Task: estimate the r2SCAN+U result for Ba₂Co₂O₅ in I4/mmm.
Answer: E_f -1.9 eV/atom

Task: estimate the derived from the RPA on formation and cohesion (on PBEsol's orbitals) result for titanium diphosphide in Pnma.
Answer: RPA-calculated energy of formation per atom of phosphorus -1.26 eV

Q: What does r2SCAN+U give for CrTiO₃(OH) in Pmc2₁?
A: The E_f is -2.5 eV/atom.

Q: What does r2SCAN+U give for Cr2O5 in Pmmn?
A: The E_f is -1.7 eV/atom.